Q: What does r2SCAN give for a Si dangling bond (backed by three Si) near the interface of Si2N2O on Si(001) (1.0 Å into the Si from interface 2, total charge 0, reaction: Si-H + H2O → Si-OH + H2) (remark: one path at one site in one model; the bonds that change differ from those named; not checked against measurements)?
A: The reactant-state energy measured from the neutral passivated site and a gas-phase H2O molecule at infinite separation is 0.33 eV, the E(TS) w.r.t. isolated passivated site (q = 0) + gas-phase H2O is 1.60 eV and the final-state energy E_FS measured from the neutral passivated site and gas-phase H2O at infinite separation is 0.37 eV.

Q: What does HISS give for a gallium dangling bond back-bonded to three nitrogen atoms near the interface of Al2O3 with the (0001) surface of Al0.25Ga0.75N (0.9 Å into the Al0.25Ga0.75N from interface 1, the Ga face, (0001), of Al0.25Ga0.75N against Al2O3, total charge 0, reaction: Ga-H + H2O → Ga-OH + H2) (remark: one path at one site in one model; not checked against measurements)?
A: The reactant-state energy measured from the neutral passivated site and a gas-phase H2O molecule at infinite separation is 0.68 eV and the E(TS) w.r.t. isolated passivated site (q = 0) + gas-phase H2O is 1.52 eV.

Q: What does r2SCAN give for Si dangling bond with two N and one O back bonds near the Si(001)/Si4O5N2 interface (4.1 Å into the amorphous Si4O5N2 from interface 1, total charge 0, reaction: Si-H + H2O → Si-OH + H2) (remark: one path at one site in one model; an end point may not be fully relaxed; not checked against measurements)?
A: The reactant-state energy measured from the neutral passivated site and a gas-phase H2O molecule at infinite separation is -0.28 eV and the final-state energy E_FS measured from the neutral passivated site and gas-phase H2O at infinite separation is -2.21 eV.

Task: estimate the RPBE result for a Si dangling bond back-bonded to three O atoms near the Si(001)/SiO2 interface, model 2 (2.6 Å into the amorphous SiO2 from interface 1, total charge 0, reaction: Si-H + H2O → Si-OH + H2) (remark: one path at one site in one model; not checked against measurements).
Answer: reactant-state energy measured from the neutral passivated site and a gas-phase H2O molecule at infinite separation 0.09 eV and E(TS) w.r.t. isolated passivated site (q = 0) + gas-phase H2O 2.24 eV